When NbS2 in P-3m1 is calculated with optB88-vdW, the lowest zone-center optical phonon frequency (negative if imaginary) is 208.0 cm^-1.
We ran PET-OMat-S (machine-learned potential) on AuAgSn2 in Pmma and found that its lowest zone-center optical phonon frequency (negative if imaginary) is 18.46 cm^-1.
We ran SevenNet-0 (machine-learned potential) on TlIn3Sb4 in P3m1 and found that its lowest zone-center optical phonon frequency (negative if imaginary) is 21.75 cm^-1.
When cubic perovskite CaMoO3 in Pm-3m, No. 221 (at 6 GPa) is calculated with PET-OMAD-S (machine-learned potential), the lowest zone-center optical phonon frequency (negative if imaginary) is -65.86 cm^-1.
When MgAgAs-type TiPtGe (+2.4% uniaxial strain along [001], other dimensions held) is calculated with PET-OMAD-S (machine-learned potential), the lowest zone-center optical phonon frequency (negative if imaginary) is 188.6 cm^-1.
When CsNC in Amm2 is calculated with r2SCAN meta-GGA, the lowest zone-center optical phonon frequency (negative if imaginary) is 42.94 cm^-1.
We ran DFT (PBE) on γ-MoC in P-6m2, No. 187 (at 9 GPa) and found that its lowest zone-center optical phonon frequency (negative if imaginary) is 548.5 cm^-1.
When GaYO3 in R-3c, No. 167 is calculated with MACE-MPA-0 (machine-learned potential), the lowest zone-center optical phonon frequency (negative if imaginary) is -106.1 cm^-1.